Computed values

dangling bond on a Ga atom back-bonded to two Sb and one O, near the interface between Al2O3 and GaSb(001) terminated by Ga, 0.2 Å into the GaSb from interface 1, the upper cation-terminated (001) face of GaSb against Al2O3, total charge 0, reaction: Ga• + HF → Ga-F + H by r2SCAN meta-GGA (remark: one path at one site in one model; the released atom ends up bonded, not free; an end point may not be fully relaxed; the path dips below its end; the products have a lower arrangement; not checked against measurements) → final-state energy relative to the isolated neutral dangling bond and gas-phase HF -0.43 eV
Ge dangling bond (O_3≡Ge•) near the nitrided GeO2/Ge(001) interface, 5.1 Å into the amorphous GeO2 from interface 1, total charge 0, reaction: Ge• + HF → Ge-F + H by HISS (remark: one path at one site in one model; the released atom ends up bonded, not free; an end point may not be fully relaxed; the path dips below its end; not checked against measurements) → final-state energy relative to the isolated neutral dangling bond and gas-phase HF -0.33 eV